Calculations on the band of the Si-O stretch of OH bonded to Al and Si (one mode per cell) at the reacting site before the step Al-O-H* + HfCl4 → Al-O-HfCl3* + HCl (earlier: AlMe3 monomer binds at O-H and loses Me as CH4, then H2O replaces the grafted group's Me with OH, releasing CH4 (twice)) on (101)-oriented alpha-cristobalite SiO2 with 4.9 Q3 Si-OH surface sites per nm² (supercell cross-section 1.6 nm²) with rev-vdW-DF2 (remark: such values missed their lab check in r2SCAN+rVV10; less sure, as it couples to atoms that were held) yield a harmonic wavenumber of 795 cm-1.
Calculations on a shorted capacitor of tetragonal (P42/nmc) ZrO2 (100) between O-ended RuO2(100) electrodes (8 cation planes thick, clamped to the polar phase's lattice, pseudocubic indices, fourfold axis in the plane along the polar phase's long axis, rutile RuO2 strained to fit the film, single domain, planes counted from an interface, mean of both sides) with r2SCAN+rVV10 (remark: not checked against measurements; an electrode reconstructed; an interface reacted) yield a density of states at the Fermi level in cation plane 1 of 0.0385 per eV per cation, a density of states at the Fermi level in cation plane 2 of 0.0022 per eV per cation, a density of states at the Fermi level in cation plane 3 of 0.000195 per eV per cation and a density of states at the Fermi level in cation plane 4 of 1.9e-05 per eV per cation.
Calculations on an O atom (neighbours Ga at 1.89 Å (which has 4 O), Ga at 1.96 Å (5 O), Ga at 2.17 Å (5 O), Ga at 2.18 Å (5 O)) in non-crystalline Ga-Zn oxide of metal composition Ga:Zn = 2:1 (no defects, quench #2, broadening = 1 eV, energy calibrated to expt. ZnO peak) with r2SCAN with a full core hole (remark: such values missed their lab check; a learned potential made the glass) yield an onset of the O K-edge absorption (where the cross-section reaches 0.25 Mb) of 532.75 eV, a centroid of the O K-edge absorption (over 528 to 548 eV) of 538.64 eV, a peak energy of the O K-edge absorption (1st of 3 peaks) of 534.7 eV, a peak energy of the O K-edge absorption (2nd of 3 peaks) of 541.2 eV and a peak energy of the O K-edge absorption (3rd of 3 peaks) of 546.3 eV.
Calculations on the reaction OH* + H* → O* + H2(g) (elimination from an adsorbed fragment; the group's H leaves with the other site's H, and its O atom bonds to that site) at two neighbouring top atoms (Al-OH and Al-H) on otherwise H-covered AlN(0001) (H on three top atoms in four, 1.00 nm² cell) with rev-vdW-DF2//r2SCAN+rVV10 (remark: not checked against measurements; the initial surface has a lower form; the surface rearranged as it relaxed) yield a reaction energy (to the separated products) of 0.06 eV and a reaction energy (to the adsorbed products, before desorption) of -0.05 eV.
Calculations on Mo(CH2CHCHCH2)3* + O* → Mo(CH2CHCHCH2)2(CH2CHCCH2)* + OH* over Mo(110) at an O precoverage of 9.1 per nm² (cell cross-section 1.75 nm^2) with harmonic transition-state theory on optB88-vdW//rev-vdW-DF2 (remark: the same calculation in rev-vdW-DF2 missed its lab check on clean surfaces' barriers; may be too fast, as any rise to the separated fragments isn't counted) yield a log10 of the forward rate constant in s⁻¹ (200 °C, per site at unit coverages) of 1.5, a log10 of the forward rate constant in s⁻¹ (300 °C, per site at unit coverages) of 3.9 and a log10 of the forward rate constant in s⁻¹ (400 °C, per site at unit coverages) of 5.6.
With ωB97X-D3(BJ), we obtain for the initial complex formed between Al(NH2)Cl2 and NH3 in the gas phase before protolytic cleavage to Al(NH2)2Cl and HCl (2S+1 = 1) a H-Cl distance (bond that the reaction forms) of 3.22 Å and a H-Cl Mayer bond order (bond that the reaction forms) of 0.00.
Calculations on an ordered monolayer of the phosphonic acid C6H2F5O3P (R-PO(OH)2 → RPO3H* + ½ H2, R = pentafluorophenyl) on (110) face of bare tantalum (Γ = 3.26 molecules nm⁻², 2/cell) with BEEF-vdW on rev-vdW-DF2 geometries (remark: this kind of calculation missed its lab check; such changes were mostly too negative) yield a change in work function on coating of -1.07 eV.
Calculations on W substitution for Cu at the (112)[1-10] symmetric tilt GB in CuAl2 (θ phase) (on the Cu site under the strongest compression, 1 solute/0.83 nm²) with DFT-r2SCAN (remark: not checked against measurements) yield a segregation energy from a substitutional site in bulk CuAl2 (negative if bound) of -0.60 eV.
With rev-vdW-DF2, we obtain for the formation of Al(CH3CH(CH2)CH3)* and acac* from Al(CH3CH(CH2)CH3)(acac)* on the Al/Ru-terminated (110) facet of RuAl (acac: acetylacetonate) (remark: this method missed its lab check; DFT didn't follow the whole path) an activation barrier from the adsorbed reactant of 0.88 eV.
Calculations on Zr–N bond cleavage in ZrF3-NH2 (a cluster model of an oxidized zirconium nitride surface) by HF2⁻ in aqueous solution (3 extra explicit H2O, [etchant] = 1 M, incoming ligand coordinates to the metal first) with PBE0-D3(BJ)/SMD//B3LYP-D4 (remark: this method missed its lab check; includes the metal's uptake of water; the metal may hold too few waters) yield a Gibbs energy of the reactant complex relative to the separated reactants (25 °C) of -126.0 kJ/mol, a Gibbs energy of the first transition state relative to the separated reactants (Zr-F forms and H transfer, 25 °C) of -97.2 kJ/mol, a Gibbs energy of the first intermediate relative to the separated reactants (with the bond whole and a new group other than water on the metal, 25 °C) of -156.7 kJ/mol, a Gibbs energy of the second transition state relative to the separated reactants (Zr-F forms, 25 °C) of -128.3 kJ/mol, a Gibbs energy of the second intermediate relative to the separated reactants (with the bond whole and a new group other than water on the metal, 25 °C) of -188.8 kJ/mol and a Gibbs energy of the third transition state relative to the separated reactants (Zr-N breaks, 25 °C) of -142.0 kJ/mol.
Calculations on one impact of a neutral 25 eV Kr atom on monolayer of WSe2 (incident along the normal, on a line that passes 0.51 Å from Se at the top and 1.48 Å from W 1.7 Å below the top, slab at 0 K, depths below the host's highest atom, negative above it) with r2SCAN molecular dynamics (remark: one trajectory, not a mean) yield a depth of the projectile (at 1.3 fs) of -3.95 Å, a depth of the projectile (at 9.8 fs) of -3.30 Å, a depth of the projectile (at 18.5 fs) of -2.65 Å, a depth of the projectile (at 27.4 fs) of -2.01 Å, a depth of the projectile (at 38.8 fs) of -1.40 Å and a depth of the projectile (at 41.7 fs) of -1.31 Å.
Calculations on a Ge-site vacancy next to a Sb-on-Ge substitution in tetragonal GeO2 (charge -2, spin 1/2, about C1 symmetry, nucleus: O with 3 Ge at 1.86 to 1.92 Å, 2.56 Å from the atom with the most spin) with DFT-HSE06 yield a principal ¹⁷O hyperfine value (smallest in size) of -0.05 MHz, a principal ¹⁷O hyperfine value (middle in size) of -0.40 MHz, a principal ¹⁷O hyperfine value (largest in size) of -12.6 MHz and a core-polarization part of the isotropic ¹⁷O hyperfine coupling of 2.98 MHz.
With PBEsol ΔSCF on r2SCAN+rVV10 geometries, we obtain for an N atom (bonded to 2 C and Si, and to Cu of the surface) of intact adsorbed SiH2(NEt2)2 on clean (111) surface of copper (adsorbate coverage of 0.67 per nm²) (remark: not checked against measurements) a core-level N 1s binding-energy shift (relative to N bonded to 2 C and Si in gaseous SiH2(NEt2)2, after adding the adsorbate-free surface's work function) of -0.03 eV.
With r2SCAN ΔSCF on HSE06 geometries, we obtain for an O atom (bonded to 3 Zr at 2.08 to 2.18 Å; 2.6 Å from the defect's centre; 4.5 Å into the amorphous ZrO2 from the other interface) at an O vacancy (charge 0; 5.5 Å into the amorphous ZrO2 from the interface) in a stack of amorphous ZrO2 on an amorphous Al2O3 substrate (remark: atoms' shifts narrowly missed their lab check; one small model of the interface) a core-level O 1s binding-energy shift (relative to the same atom without the defect) of 0.00 eV.
With ωB97M(2) with measured sublimation enthalpies, we obtain for the net reaction WCl6(gas) + 6 SiH(CH3)3(gas) → W(solid) + 6 SiCl(CH3)3(gas) + 3 H2(gas) (remark: the same calculation in ωB97M-V missed its lab check) a reaction enthalpy at 298 K of -5.97 eV.
With TASK, we obtain for In on Si's site near the interface of amorphous SiO2 on amorphous InGaZnO4 (0.9 Å into the amorphous SiO2 from interface 2, at a site bonded to 4 O) (remark: one site in one model; shallow levels aren't counted; includes a wider rearrangement of the stack) a stable charge across the gap of amorphous InGaZnO4 of -1 e.
With r2SCAN+rVV10, we obtain for a parallel GaS bilayer at 50% of the interlayer displacement from AbbA BccB to AbbA CaaC stacking (anion sites in capitals, lowest plane first, at a biaxial strain of -4%) (remark: not checked against measurements) an energy relative to AbbA BccB stacking of 10.57 meV per unit cell and an interlayer spacing between the facing atomic planes of 3.332 Å.
Calculations on the gas-phase reaction SiH3N(CH3)2 + CH3CH2OH → SiH2(N(CH3)2)(OCH2CH3) + H2 with CCSD(T)//ωB97X-D3(BJ) (remark: the same calculation in ωB97M-V missed its lab check on activation energies) yield an activation enthalpy at 298 K (from separated reactants, singlet path) of 112.5 kJ/mol.
Calculations on neodymium-doped ZrO2 in the polar Pca2_1 phase, Nd on 6.25% of cation sites with compensating V_O on 1.56% of O sites (uniform cation-plane-crossing switching path through Pbcm (oxygen crosses), (111) film, ε_biax = 0%, one quasirandom Zr30Nd2O63 cell) with DFT-PBEsol (remark: not checked against measurements) yield a switching barrier of 128.4 meV per formula unit, an energy of the reversed state relative to the start, with the dopants left in place of 3.8 meV per formula unit and a spontaneous polarization (half the charge switched along c) of 66.0 μC/cm².
Calculations on the band of the bend of OH bonded to Ga (2 modes per cell) at the reacting site before the step O-H* + O-SiH2(NHtBu)* → (O)2SiH2* + tBuNH2 (earlier: SiH2(NHtBu)2 binds at O-H and loses NHtBu as tBuNH2) on amorphous InGaZnO4 with 6.9 OH per nm² (1.2 nm² cell) with DFT-PBEsol (remark: such values missed their lab check in r2SCAN+rVV10; one small patch, and a learned potential made the glass) yield a harmonic wavenumber (intensity-weighted mean) of 823 cm-1.
Calculations on an O atom (bonded to 2 Ga and 1 Zn at 1.84 to 2.04 Å) in non-crystalline Ga-Zn oxide of metal composition Ga:Zn = 1:1 (pristine structure from quench run 3) with LAK on r2SCAN geometries (remark: such values missed their lab check; a learned potential made the glass) yield a quadrupole coupling C_Q of ¹⁷O of 5.16 MHz.
Calculations on the reaction HI* → H* + I* on Rh(111) precovered with 1.3 hfac per nm² (1.57 nm² cell, hfac: hexafluoroacetylacetonate) with rev-vdW-DF2 (remark: this method missed its lab check on clean surfaces' barriers; the saddle is mainly another motion than the bond's breaking) yield an activation barrier from the adsorbed reactant of 0.04 eV and a reverse activation barrier from the separately adsorbed products of 1.89 eV.
Calculations on an O atom (bonded to 1 In, 2 Ga and 1 Zn; 3.03 Å from the defect) at interstitial H (charge +1; as a hydroxyl; nearest metals Zn at 2.4 Å, Ga at 2.4 Å, In at 2.6 Å, In at 2.6 Å and In at 2.7 Å) in In-Ga-Zn oxide (amorphous, 1:2:1 metal atomic ratio) with LAK on r2SCAN geometries (remark: such values missed their lab check; a learned potential made the glass) yield a quadrupole coupling C_Q of ¹⁷O of -2.54 MHz.
Calculations on an anatase TiO2 supercell of 12 formula units containing 4 Sb substituted for Ti and 1 Ti vacancy (most stable arrangement identified, P1 cell fully relaxed at 0 GPa) with HSE06 on r2SCAN+rVV10 geometries (remark: not checked against measurements) yield a calculated band gap of 4.34 eV.
With rev-vdW-DF2, we obtain for the band of the rock of CH3 bonded to N (the highest in wavenumber of 3 such; one mode per cell) at the reacting site after the step SiMe3* → SiMe2* + Me* (earlier: SiMe3(NMe2) dissociates at its bond to NMe2) on bare Ir(111) (1.0 nm² cell) (remark: such values missed their lab check in r2SCAN+rVV10; the product may have lower forms) a harmonic wavenumber of 1156 cm-1.
With HSE06-D3(BJ) on r2SCAN+rVV10 geometries, we obtain for an antiparallel bilayer of CdBr2 midway between AbC AcB and AbC BaC stacking (sites lettered from the bottom, anions in capitals) (remark: not checked against measurements; sensitive to the layer spacing, which this method didn't relax) an energy relative to AbC AcB stacking of 17.21 meV per unit cell.
Calculations on carbon on the oxygen site near the interface of a-HfO2 on a-In3GaZn2O8 (in the amorphous In3GaZn2O8, 6.4 Å away from interface 2) with DFT-HSE06 (remark: one site in one model; one charge is only metastable; includes a wider rearrangement of the stack; this method missed its lab check) yield a transition level above valence band of amorphous In3GaZn2O8 (+6/+5) of 4.13 eV.
Calculations on the ligand transfer F* + SiBr4 → Br* + SiFBr3, which hands Br to a top Mg atom (originally bonded to 5 F) on MgF2 (110) (1.58 nm^2 surface supercell) with r2SCAN+rVV10 (remark: this method missed its lab check on barriers; a more strongly bound state lies off this path) yield an overall barrier (largest rise from any state to a later one, desorption included) of 0.68 eV.
With DFT-r2SCAN, we obtain for a Na-on-Zn substitution next to an In-on-Zn substitution in wurtzite ZnO (P6_3mc) (charge 0, Cs symmetry, local vibrational mode: the only one, in a phonon gap) a share of the mode's kinetic energy (on the defect's Na) of 0.30, a share of the mode's kinetic energy (on a nearby Zn, the highest in share of 5 such) of 0.10, a share of the mode's kinetic energy (on a nearby Zn, the 2nd highest in share of 5 such) of 0.09, a share of the mode's kinetic energy (on a nearby Zn, the 3rd highest in share of 5 such) of 0.08, a share of the mode's kinetic energy (on a nearby Zn, the 4th highest in share of 5 such) of 0.07 and a share of the mode's kinetic energy (on a nearby Zn, the 5th highest in share of 5 such) of 0.07.
With PBEsol ΔSCF on r2SCAN+rVV10 geometries, we obtain for a surface In atom (bonded to 5 O, and to O of the adsorbate; 1.0 Å below the adsorbate-free surface's top heavy atom; one of 2 alike) beside intact adsorbed acetylacetone (enol) on bare (111) surface of cubic bixbyite In2O3 (adsorbate coverage of 0.56 per nm²) (remark: at best metastable, as a reacted form is lower) a core-level In 3d5/2 binding-energy shift (relative to the substrate's own line) of 0.10 eV.
With harmonic transition-state theory on rev-vdW-DF2, we obtain for the reaction SiH3SiHSiH3* → SiH3SiH* + SiH3* on Si/Ti-terminated Ti5Si3(0001) (remark: this method missed its lab check on barriers; the program warned about an electronic state; the barrier may be far too high, as the top wasn't joined to the reactant; no saddle, as the path falls straight to the products) a log10 of the forward rate constant in s⁻¹ (200 °C) of 9.2, a log10 of the forward rate constant in s⁻¹ (300 °C) of 9.8, a log10 of the forward rate constant in s⁻¹ (400 °C) of 10.2 and a log10 of the backward rate constant in s⁻¹ (300 °C, per site at unit coverages) of -0.1.
With rev-vdW-DF2, we obtain for N adsorbed on Al-terminated Al3Ti(110) (nitrogen coverage of 1.4 nm⁻², most stable position) a height of N above the clean surface's top atoms of 0.47 Å, a distance from N to the nearest Al of 1.85 Å, a distance from N to the nearest Ti of 1.89 Å and a Bader charge of N of -1.93 e.